Within r2SCAN meta-GGA, UFeSe3 in Cmcm (remark: doubtful: it relaxed to a cell whose proportions differ from the given one's by over 8%) is found to have a net magnetic moment μ of 1.20 μB per atom.

AgSnBi2Te4 in P2/m was studied in HSE06 hybrid DFT, where its calculated band gap equals 0.00 eV.

MoInO4 in P-3m1 was studied in PET-OMat-S (machine-learned potential) (remark: without LO-TO splitting), where its highest Γ-point phonon frequency equals 894 cm-1.

Within r2SCAN meta-GGA, rutile VO2 (-1.2% uniaxial strain along [110]) is found to have an a of 4.517 Å, a c-axis length of 2.848 Å, a ρ_calc of 4.742 g cm⁻³, an avg. NN distance r_NN of 1.910 Å, a shortest O nearest-neighbour distance of 1.905 Å and a longest O bond length in the first coordination shell of 1.928 Å. Experimentally, unstrained VO2 (C4 (rutile type), P42/mnm) has a density of 4.65 g/cm³. Experimentally, unstrained VO2 (rutile, P42/mnm) has a = 4.53, c = 2.869 Å (tetragonal high-temperature phase).

Within DFT (PBEsol), Ag2Zn2AlGaSe6 in P1 (-3% uniaxial strain along [010]) (remark: doubtful: the gap is so narrow that the bands may be inverted) is found to have a harmonic mean of the directional hole effective masses of 0.781 m_e.

Ni3C in P6_322 (+2.25% biaxial strain in the (10-10) plane, other dimensions held) was studied in DFT-LDA, where its density of states N(E) averaged over approximately E_F ± 0.2 eV equals 0.663 states/eV per atom.

Ba2Bi2O5 in P21/c (+1.5% uniaxial strain along [010]) was studied in HSE06 hybrid DFT, where its calculated band gap equals 2.88 eV.

PbSb2S4 in R-3m was studied in GAM, where its calculated minimum vertical band gap equals 0.836 eV. In experiments on PbSb2S4 (zinkenite, F5_6 orthorhombic, Pnma), the band gap is 1.13 eV (300 K, photoconductivity spectra).